Formula	Symmetry	Case	Theory	Binding energy per atom relative to free atoms [eV atom⁻¹]	experiment
rock-salt RbF	-	-	r2SCAN+rVV10	3.78	cohesive energy = 3.55 eV per atom
α-IrLi2O3	C2/m	-	r2SCAN+rVV10	4.80	-
orthorhombic PdS2	Pbca	-	r²SCAN	3.68	-
BiCdO2Cl	P21/m	-	r2SCAN+rVV10	3.61	-
IrSb3	Im-3	-	r²SCAN	4.07	-
Ga3Sc5	P6_3/mcm	on the r2SCAN structure	RPA	4.04	-
AlB2-type MgB2	-	-	r²SCAN	4.87	cohesive energy = 323.3 kcal/mol (derived from formation enthalpy at 298 K)
GaZrPd2	Fm-3m	-	r²SCAN	4.93	-
HgF	I4/mmm	-	r2SCAN+rVV10	2.19	-
alpha-Pt2Si	-	-	r²SCAN	6.11	-
Heusler InTiNi2	-	-	r2SCAN+rVV10	4.73	-
α-ThC2	C2/c	-	r²SCAN	7.44	cohesive energy = 7.35 eV per atom (monoclinic, atomization energy from thermochemical data at 298 K)